DFT results

We ran transition-state theory on r2SCAN+rVV10 with PBEsol's prefactor on the Co monomer on Cu(100) with a quarter of the first-layer atoms replaced by W (remark: not checked against measurements; the adatom is metastable, as it's lower once it enters or rearranges the surface; the adatom is partly embedded, or the surface buckles under it; the added element's arrangement is assumed; the prefactor is assumed, and may be tenfold off) and found that its single-path rate of place exchange between adatom and surface atom at 25 °C is 4.2 s⁻¹, its single-path rate of place exchange between adatom and surface atom at 100 °C is 1100 s⁻¹, its single-path rate of place exchange between adatom and surface atom at 250 °C is 600000 s⁻¹ and its single-path rate of place exchange between adatom and surface atom at 400 °C is 2e+07 s⁻¹.